Computed values

Compound; Case; Functional; Remark; Stable charge across the gap of In0.5Ga0.5As [e]
Ga dangling bond (backed by two As and one O) with added NH2 near the interface of Al2O3 on cation-terminated In0.5Ga0.5As(001); bottom cation-terminated (001) In0.5Ga0.5As/Al2O3 interface #2, site 0.3 Å into In0.5Ga0.5As; HISS; "one site in one model; shallow levels aren't counted; a lower structure may be missing; the passivant also bonds to other atoms"; 0.00